{"formula": "4H-carborundum", "sg": "P6_3mc", "case": "pair made of a vanadium dopant on a silicon site and a carbon antisite on the silicon site, 4H polytype, charge 0, C1 symmetry, local vibrational mode: the 6th highest of 6, mostly of atoms other than the defect's C, in a phonon gap", "xc": "r2SCAN", "remark": "its lab check passed, but had no case like this", "harmonic isotope shift ν(¹³C) − ν(¹²C) for substitution of the defect C atom [cm^-1]": -0.8}
{"formula": "diamond (carbon)", "case": "substitutional nickel (Ni_C), charge -2, spin 1, about C3v symmetry, nucleus: C with 3 C at 1.48 to 1.50 Å and 1 Ni at 1.78 Å, 1.78 Å from the atom with the most spin, mean of 3 alike", "xc": "HSE06", "isotropic HFCC for ¹³C [MHz]": 12.3, "dipolar part of the ¹³C hyperfine interaction, (A∥ − A_iso)/2 [MHz]": 10.1, "Voronoi spin population of the atom [electrons]": 0.149, "Ns↑ − Ns↓ in the atom's PAW sphere [electrons]": 0.006, "integrated p spin density inside the atomic PAW sphere [electrons]": 0.093}
{"formula": "gas-phase ligand exchange Zr(N(CH3)2)4 + AlCl3 → Zr(N(CH3)2)3Cl + Al(N(CH3)2)Cl2", "xc": "ωB97X-D3(BJ)", "ΔrS(298 K, 1 bar) [J/(mol K)]": -3.0, "change in zero-point energy on reaction [kJ/mol]": 6.4}
{"formula": "monoclinic hafnium(IV) oxide", "case": "pair made of the fluorine interstitial and a titanium dopant on a hafnium site (F_i–Ti_Hf), charge -2, spin 1/2, about C1 symmetry, nucleus: Ti with 7 O at 1.97 to 2.39 Å, part of the defect and with the most spin", "xc": "r2SCAN on HSE06 geometries", "remark": "transition-metal guests' couplings missed their lab check; much of the isotropic part may be the PAW potential's error; the orbital term is left out, and may be large; in a test radical the isotropic part was over 25% off the all-electron value", "⁴⁷Ti isotropic hyperfine coupling constant [MHz]": 21.6}
{"formula": "amorphous In-Ga-Zn-O (In:Ga:Zn = 5:1:3)", "case": "O atom (bonded to 3 In and 1 Zn; 3.05 Å from the defect) at interstitial H (charge -1; as a hydroxyl; nearest metals Zn at 2.6 Å, Zn at 2.6 Å, In at 2.6 Å, In at 2.6 Å and Ga at 2.7 Å)", "xc": "HSE06 on r2SCAN geometries", "remark": "such values missed their lab check; a learned potential made the glass; metals trap two of the electrons, and in HSE06 such forms are almost never as stable as charge +1; includes a lasting rearrangement of the glass", "C_Q(¹⁷O) [MHz]": -2.15}
{"formula": "wurtzite aluminium nitride", "case": "pair made of the hydrogen interstitial and a magnesium dopant on an aluminum site (H_i–Mg_Al), net spin 0 μB at charge 0 and 1 μB at charge -1, in a metastable form at charge -1", "xc": "DD-r2SCAN", "remark": "one charge is never the lowest (negative U); such values missed their lab check", "reorganisation energy λ for q = 0, starting at the q = -1 equilibrium geometry [eV]": 3.94}
{"formula": "interstitial C atom close to the interface between Al2O3 and 4H-SiC(0001)", "case": "3.1 Å into the amorphous Al2O3 from interface 1, the Si face, (0001), of 4H-SiC against Al2O3, bonded to 1 Al + 2 O at charge +2, bonded to 4 Al at charge -4", "xc": "r2SCAN", "remark": "one site in one model; a metastable level in HSE06; the same calculation in HSE06 missed its lab check", "(0/-1) charge transition level above the VBM of 4H-SiC [eV]": 1.34}
{"formula": "zinc-blende InP", "sg": "F-43m", "case": "C on P's site next to P on In's site, charge 0, spin 1/2, about Cs symmetry, nucleus: P with 1 P at 2.37 Å and 3 In at 2.60 to 2.67 Å, 3.8 Å from the atom with the most spin, mean of 2 alike", "xc": "PBEsol on HSE06 geometries", "remark": "the isotropic part lacks core polarization; in a test radical the isotropic part was over 25% off the all-electron value", "isotropic hfcc a(³¹P) [MHz]": 177, "³¹P dipolar HFC A_dip (A∥ = A_iso + 2A_dip) [MHz]": 18.1}
{"formula": "reaction Rh(cod)(Cp)* → Rh(cyclo[CCH2CH2CHCHCH2CH2CH])(Cp)* + H* on Rh(211) precovered with 11.2 H per nm²", "case": "1.78 nm² cell, cod: 1,5-cyclooctadiene", "xc": "optB88-vdW//rev-vdW-DF2", "remark": "the same calculation in rev-vdW-DF2 missed its lab check on clean surfaces' barriers; the barrier may be too high, as the path starts above the reactants' lowest state", "transition-state energy relative to the gas-phase reactant [eV]": -1.08, "coverage-induced shift of the transition-state energy from its clean-surface value, both relative to the gas phase [eV]": 1.57}
{"formula": "amorphous In-Ga mixed oxide with a molar In-to-Ga ratio of 3:1", "case": "In atom (bonded to 6 O; 3.33 Å from the defect) at interstitial H (charge -1; as H on metal; nearest metals In at 1.8 Å, In at 1.9 Å, In at 2.9 Å, In at 3.2 Å and In at 3.3 Å)", "xc": "LAK on r2SCAN geometries", "remark": "such values missed their lab check, which had only other elements; a learned potential made the glass; usually not the lowest form at this charge", "C_Q(¹¹⁵In) [MHz]": 121}
{"formula": "amorphous In-Ga-Zn-O (In:Ga:Zn = 1:3:2)", "case": "Ga atom (bonded to 5 O; 3.92 Å from the defect) at an O vacancy with one H 3.6 Å away (charge -1; as H on metal; the missing O was bonded to 1 Ga and 3 Zn; the metals nearest to the vacant site are Zn at 1.2 Å, Ga at 1.6 Å, Zn at 2.4 Å, Ga at 3.0 Å and Ga at 3.5 Å)", "xc": "r2SCAN", "remark": "such values missed their lab check; a learned potential made the glass; metals trap two of the electrons, and in HSE06 such forms are almost never as stable as charge +1", "⁷¹Ga C_Q [MHz]": -11.7, "ηQ": 0.64}
{"formula": "NH2O⁻-mediated Ge–Si bond scission in the SiGe model cluster GeH(SiH3)2-SiH3 in water", "case": "3 further explicit waters, etchant at 1 mol/L, direct path with no adduct", "xc": "LC-ωPBE-D3(BJ)/SMD//B3LYP-D4", "remark": "this method missed its lab check; no saddle was found, so a constrained structure stands in for it; in ωB97M-V/SMD it lies below a neighboring minimum, so is no barrier from that side", "Gibbs free energy of the first transition state (Ge-O bond formation and Ge-Si bond cleavage) relative to the separated reactants at 25 °C [kJ/mol]": 128.6}
{"formula": "(101)-oriented alpha-cristobalite SiO2 with 4.9 Q3 Si-OH surface sites per nm²", "case": "band of the O-H stretch of hydrogen-bonded OH bonded to Si (one mode per cell) at the reacting site before the step O-HfCl3* + glycol → O-HfCl2(OCH2CH2OH)* + HCl (earlier: HfCl4 binds at O-H and loses Cl as HCl), 1.6 nm² cell", "xc": "r2SCAN+rVV10", "remark": "not checked against measurements", "infrared band strength per cell for out-of-plane polarisation [km/mol]": 110}
{"formula": "SiO2/GaN structure with polar interfaces", "case": "Ga atom (bonded to 3 N at 1.87 to 1.89 Å; 3.1 Å from the defect's centre; 1.1 Å into the GaN from the interface at the Ga face (0001) of GaN) at an O vacancy with added F (charge +1; 1.0 Å into the amorphous SiO2 from the interface at the Ga face (0001) of GaN) in a stack", "xc": "r2SCAN ΔSCF on HSE06 geometries", "remark": "atoms' shifts narrowly missed their lab check; one small model of the interface", "Ga 2p BE shift vs. the same atom without the defect [eV]": 0.72}
{"formula": "adsorbed Pt 2-mer on clean rutile-type TiO2(110)", "case": "unreacted with the surface", "xc": "HSE06+D3(BJ)//r2SCAN+rVV10", "remark": "the same calculation in r2SCAN+rVV10 missed its lab check; the heaped form may be barely stable, or a saddle; depends on the slab's thickness", "flat-lying to heaped or upright conversion energy [eV]": 1.28}
{"formula": "non-crystalline Ga2O3", "case": "reaction Ga-O + HCl → Ga-Cl + H-O of one molecule with one Ga-O bond, at one 2.03 Å bond picked for a low transition state, with the attacked Ga bonded to 5 O, and the leaving O to 4 Ga at angles of 92°, 94° and 138° to the bond", "xc": "PBE0-D3(BJ) on r2SCAN+rVV10 geometries", "remark": "a learned potential made the glass; the molecule splits at another bond first", "calculated zone-centre energy gap of the cell at the product geometry [eV]": 4.03}